{"formula": "HfGeSi₂O₈", "sg": "#71", "xc": "PET-OMAD-S (machine-learned potential)", "remark": "without LO-TO splitting", "top optical phonon [cm⁻¹]": 907}
{"formula": "Al₂In₂N₃As", "sg": "#6", "case": "-3% (001) biaxial strain", "xc": "PET-MAD-S 1.6 (machine-learned potential)", "energy relative to the unstrained cell [meV/atom]": 19.46, "mean in-plane stress, positive in tension [GPa]": -7.007}